{"compound": "orthorhombic CuCd2GaS4", "space_group": "Pmn21", "method": "HSE06", "computed band gap [eV]": 1.98}
{"compound": "trigonal SnGe4C", "space_group": "P3m1", "method": "WC", "remark": "doubtful: it includes the strain energy of another functional's geometry", "formation energy [eV per atom]": 0.52}
{"compound": "trigonal Mo2WSi3C6", "space_group": "P3m1", "method": "PBEsol", "formation energy [eV per atom]": 0.18}
{"compound": "orthorhombic KTlCdSnTe4", "space_group": "I222", "method": "LDA", "hole mass (harmonic mean over directions) [m_e]": 0.607}
{"compound": "tetragonal CuNb2Sb3", "space_group": "P-4m2", "method": "SCAN+rVV10", "volume [Å³ per atom]": 19.3}
{"compound": "ZnY2Pd3", "space_group": "P4/mmm", "system": "+1% biaxial strain in the (001) plane", "method": "SG4", "volume [Å³ per atom]": 18.7}
{"compound": "hexagonal Co2Ge", "method": "PBEsol", "density of states within about 0.2 eV of the Fermi level [states/eV per atom]": 1.010}
{"compound": "hexagonal RhGa2Al6", "space_group": "P-62m", "method": "PBEsol", "density of states within about 0.2 eV of the Fermi level [states/eV per atom]": 0.270, "shear modulus (Hill average) [GPa]": 43.10, "Young's modulus (Hill average) [GPa]": 111.7, "elastic constant C11 [GPa]": 180.3, "elastic constant C12 [GPa]": 55.31, "elastic constant C13 [GPa]": 69.98}
{"compound": "Ni2CoSn", "space_group": "F-43m", "method": "r²SCAN", "remark": "doubtful", "volume [Å³ per atom]": 12.9}
{"compound": "hexagonal ordered InTe0.5Se0.5", "space_group": "P-6m2", "method": "evGW0@r²SCAN", "computed smallest direct gap [eV]": 0.935}
{"compound": "orthorhombic WSnO4", "system": "sheared by +1.5% between the [001] and [100] axes", "method": "PET-OMAD-S+D3(BJ) (machine-learned potential)", "energy relative to the unstrained cell [meV/atom]": 0.601, "shear stress [GPa]": 0.912}
{"compound": "trigonal Ti3V3C4", "space_group": "P3m1", "method": "HSE06", "computed band gap [eV]": 0.00}